First-principles data

formula; system; method; remark; result
O vacancy in amorphous In–Ga–Zn–O with a cation ratio In:Ga:Zn of 5:1:3; structure 2, 168 atoms per cell; DFT-r2SCAN; "a learned potential made the glass; not checked against measurements; corrected for the glass's own relaxation"; long-range migration barrier from the deepest site (charge +2) 1.18 eV
one Cs atom on free-standing nanoporous graphene with a pore made by removing one carbon hexagon, its 6 rim atoms replaced by O; -; HSE06+rVV10 on r²SCAN+rVV10 geometries; the same calculation in r2SCAN+rVV10 missed its lab check; "binding energy (at its deepest site, against the free atom, positive if bound) 2.24 eV; energy relative to the free atom (at the transition state for passing through) -1.99 eV; energy relative to an adatom on the pristine sheet (at its deepest site) -0.59 eV; energy relative to an adatom on the pristine sheet (at the transition state for passing through) -0.34 eV"